DFT results

Calculations on KLiMoCl6 in Cc with r2SCAN+U+rVV10 shifted to the HSE06 gap yield a calculated E_onset − E_g of 0.09 eV, a direct absorption onset at α = 10 μm⁻¹ of 3.09 eV, a direct optical absorption coefficient α at λ = 589 nm of 0.00 per μm and an ideal solar cell efficiency for a 0.5 μm thick absorber with direct absorption only of 18.8 %. Calculations on CaPtV2O8 in P-3m1 with r²SCAN yield an E_f of -2.19 eV/atom.